{"formula": "La2Mg3Zn2", "sg": "No. 12", "xc": "r2SCAN", "field gradient Vzz (La) [×10²¹ V/m²]": -6.44, "field gradient's asymmetry (La)": 0.64, "quadrupole coupling size (La) [MHz]": 32.1, "highest NQR line (La) [MHz]": 6.58, "field gradient Vzz (Zn) [×10²¹ V/m²]": 4.18, "field gradient's asymmetry (Zn)": 0.21}
{"formula": "K2CeSi3O9", "sg": "P63/m", "xc": "r2SCAN", "field gradient Vzz (K) [×10²¹ V/m²]": 2.67, "field gradient's asymmetry (K)": 0.00, "quadrupole coupling size (K) [MHz]": 3.89, "highest NQR line (K) [MHz]": 1.95, "field gradient Vzz (Ce) [×10²¹ V/m²]": 0.042, "field gradient's asymmetry (Ce)": 0.00}
{"formula": "PZT 25/75 (Pb4ZrTi3O12)", "sg": "No. 107", "xc": "r2SCAN", "field gradient Vzz (Pb) [×10²¹ V/m²]": -9.76, "field gradient's asymmetry (Pb)": 0.01, "field gradient Vzz (Zr) [×10²¹ V/m²]": 6.58, "field gradient's asymmetry (Zr)": 0.00, "quadrupole coupling size (Zr) [MHz]": 28.0, "highest NQR line (Zr) [MHz]": 8.40}
{"formula": "ScGa2Al3", "sg": "C2/c", "xc": "r2SCAN", "field gradient Vzz (Sc) [×10²¹ V/m²]": -1.26, "field gradient's asymmetry (Sc)": 0.56, "quadrupole coupling size (Sc) [MHz]": 6.71, "highest NQR line (Sc) [MHz]": 1.39, "field gradient Vzz (Ga) [×10²¹ V/m²]": 4.43, "field gradient's asymmetry (Ga)": 0.81}
{"formula": "Tl4Ce3InSe8", "sg": "No. 166", "xc": "r2SCAN+rVV10", "field gradient Vzz (In) [×10²¹ V/m²]": -0.28, "field gradient's asymmetry (In)": 0.00, "quadrupole coupling size (In) [MHz]": 5.28, "highest NQR line (In) [MHz]": 0.879}
{"formula": "MgGa2Sn", "sg": "No. 123", "xc": "r2SCAN", "field gradient Vzz (Mg) [×10²¹ V/m²]": -0.12, "field gradient's asymmetry (Mg)": 0.00, "quadrupole coupling size (Mg) [MHz]": 0.562, "highest NQR line (Mg) [MHz]": 0.169, "field gradient Vzz (Ga) [×10²¹ V/m²]": 2.43, "field gradient's asymmetry (Ga)": 0.47}
{"formula": "Mg5In2Ga5", "sg": "No. 12", "xc": "r2SCAN", "field gradient Vzz (In) [×10²¹ V/m²]": 5.76, "field gradient's asymmetry (In)": 0.97, "quadrupole coupling size (In) [MHz]": 107, "highest NQR line (In) [MHz]": 16.5}
{"formula": "AlB2-type YB2", "sg": "P6/mmm", "xc": "r2SCAN", "field gradient Vzz (Y) [×10²¹ V/m²]": -0.27, "field gradient's asymmetry (Y)": 0.00, "field gradient Vzz (B) [×10²¹ V/m²]": 0.32, "field gradient's asymmetry (B)": 0.00, "quadrupole coupling size (B) [MHz]": 0.311, "highest NQR line (B) [MHz]": 0.156}
{"formula": "HfTi2NiPd3As4", "sg": "No. 6", "xc": "r2SCAN", "field gradient Vzz (Hf) [×10²¹ V/m²]": 9.56, "field gradient's asymmetry (Hf)": 0.38, "quadrupole coupling size (Hf) [MHz]": 779, "highest NQR line (Hf) [MHz]": 164, "field gradient Vzz (Ni) [×10²¹ V/m²]": 3.18, "field gradient's asymmetry (Ni)": 0.09}
{"formula": "CaMgPuN3", "sg": "No. 11", "xc": "r2SCAN", "field gradient Vzz (Ca) [×10²¹ V/m²]": -2.51, "field gradient's asymmetry (Ca)": 0.09, "quadrupole coupling size (Ca) [MHz]": 2.48, "highest NQR line (Ca) [MHz]": 0.531, "field gradient Vzz (Mg) [×10²¹ V/m²]": 0.32, "field gradient's asymmetry (Mg)": 0.95}
{"formula": "Zr7Co2Pt2", "sg": "No. 44", "xc": "r2SCAN", "field gradient Vzz (Co) [×10²¹ V/m²]": 5.89, "field gradient's asymmetry (Co)": 0.43, "quadrupole coupling size (Co) [MHz]": 59.8, "highest NQR line (Co) [MHz]": 12.6}
{"formula": "GaSnSbO6", "sg": "No. 163", "xc": "r2SCAN", "field gradient Vzz (Ga) [×10²¹ V/m²]": 1.59, "field gradient's asymmetry (Ga)": 0.00, "quadrupole coupling size (Ga) [MHz]": 6.56, "highest NQR line (Ga) [MHz]": 3.28, "field gradient Vzz (Sn) [×10²¹ V/m²]": -0.50, "field gradient's asymmetry (Sn)": 0.00}